Within harmonic transition-state theory on RPBE//rev-vdW-DF2, CH3CHC(O)CCHC* dissociation to CH2CHC(O)CCHC* + H* at the (110) surface of molybdenum is found to have a log10(k_f/s⁻¹) at 200 °C of 9.8, a log10(k_f/s⁻¹) at 300 °C of 10.3, a log10(k_f/s⁻¹) at 400 °C of 10.7 and a base-10 logarithm of the per-site reverse rate constant in s⁻¹ at 300 °C and unit coverages of 6.8.

the reaction of adsorbed cyclo[C(CC)CHCHC(CH2)CHCH] with adsorbed O to adsorbed cyclo[C(CC)CHCHC(CH)CHCH] and OH on Ru(0001) was studied in harmonic transition-state theory on optB88-vdW//rev-vdW-DF2 (remark: the same calculation in rev-vdW-DF2 missed its lab check on barriers), where its log10 of the site-normalized forward rate constant in s⁻¹ at unit coverages, 200 °C equals -3.8, its log10 of the site-normalized forward rate constant in s⁻¹ at unit coverages, 300 °C equals -0.8, its log10 of the site-normalized forward rate constant in s⁻¹ at unit coverages, 400 °C equals 1.2 and its base-10 logarithm of the per-site reverse rate constant in s⁻¹ at 300 °C and unit coverages equals 5.7.